Calculated properties

diamond cubic Si (Fd-3m), Te<sub>Si</sub>–H<sub>i</sub> complex, charge +1, C3v symmetry, local vibrational mode: the 2nd highest of 2, a bend or wag of H across its bond to Si, 2-fold degenerate; r2SCAN; harmonic wavenumber 798 cm-1; harmonic wavenumber (64-site cell, one k-point) 818 cm-1; harmonic wavenumber (D in place of the defect's H) 571 cm-1
hydroxylated α-cristobalite SiO<sub>2</sub>(101) (single silanols, 4.9 OH/nm²), band of the bend of CH bonded to two C and Ru (mixed with the C-C stretch of CH bonded to two C and Ru; the 3rd highest in wavenumber of 5 such; 2 modes per cell) at the reacting site after the step O-H* + RuCp2 → O-Ru(C5H5)* + CpH, cell area 1.6 nm²; PBEsol (remark: such values missed their lab check in r2SCAN+rVV10; the product may have lower forms); harmonic wavenumber (intensity-weighted mean) 1024 cm-1
β-Si<sub>3</sub>N<sub>4</sub>, B<sub>Si</sub>–Hf<sub>Si</sub> complex, charge -1, C1 but nearly Cs symmetry, local vibrational mode: the 3rd highest of 3, in a phonon gap; r2SCAN (remark: its lab check passed, but had no case like this; may lie within the host's longitudinal optical band); harmonic wavenumber 772 cm-1; harmonic wavenumber (¹⁰B in place of ¹¹B at the defect's B) 779 cm-1; harmonic wavenumber (¹⁵N in place of ¹⁴N at an N 1.78 Å from the defect's B) 767 cm-1